Computed values

Q: What does DFT (r2SCAN) give for copper-site palladium in strontium copper tantalum sulfide (SrCuTaS4) (P2_1/m, monoclinic) (1 out of 4)?
A: The total magnetic moment per cell is 1 Bohr magnetons and the maximum local spin moment is 0.482 Bohr magnetons.